First-principles data

GGA-PBEsol run on Nb6As5P in P-62m, in the Mo6As5P lattice (remark: without LO-TO splitting) finished: highest-frequency Γ mode without LO–TO splitting = 412 cm-1
HSE run on LiScPtSi in F-43m, (001) plane strained biaxially by +1% finished: theoretical minimum direct energy gap = 2.028 eV
r2SCAN+D3(BJ) run on V2SnWS8 in Pmm2 finished: near-Fermi-level density of states (DOS, window half-width ≈ 0.4 eV) = 0.361 states/eV per atom, spin polarization ratio near the Fermi energy = 12.56 %, largest on-site spin moment = 1.207 μB
MACE-MPA-0 (machine-learned potential) run on Ca2BiNbO6 in C2/m finished: arithmetic mean of the Voigt and Reuss shear moduli = 46.99 GPa, modulus of elasticity (Hill average) = 125.6 GPa, ν_H = 0.336, aggregate compressional wave velocity V_P = 5.884 km s⁻¹, aggregate shear-wave velocity V_S = 2.924 km s⁻¹, elastic Debye temperature θ_D = 401.1 K
r²SCAN run on CuAlTe2 in R3m, +4.5% uniaxial strain along [1-100] finished: near-Fermi-level density of states (DOS, window half-width ≈ 0.2 eV) = 0.081 states/eV per atom, ΔE vs. the undeformed cell = 11.13 meV/atom, axial stress under uniaxial loading (tensile positive) = 2.908 GPa
GGA-PBEsol run on L12 NbZn3 (remark: without LO-TO splitting) finished: highest-frequency Γ mode without LO–TO splitting = 249 cm-1
EAM (force field) run on PdAg5 in Cmmm finished: atomic volume = 17 Å3/atom
r²SCAN run on Hf2BSe in P6_3/mmc finished: e-ph resistivity at 300 K (I ∥ ab) = 18.83 μΩ·cm, ρ_ph(300 K) along c = 114.6 μΩ·cm, electron-phonon coupling parameter = 0.354, mean free path l_e of conduction electrons at 300 K = 6.477 nm